PBEsol on HSE06 geometries predicts that substitutional carbon on the oxygen site next to substitutional tin on the hafnium site (C_O–Sn_Hf) in monoclinic HfO2 (charge -1, spin 1/2, on the O site with 4 Hf at a mean 2.20 Å, about C1 symmetry, nucleus: Hf with 6 O at 2.03 to 2.28 Å and 1 C at 2.24 Å, 2.24 Å from the atom with the most spin) (remark: this charge is never the stable one; the isotropic part lacks core polarization) has an isotropic component of the ¹⁷⁷Hf hyperfine tensor of 57.1 MHz and a ¹⁷⁷Hf anisotropic hyperfine parameter b (A∥ = a + 2b) of 7.95 MHz.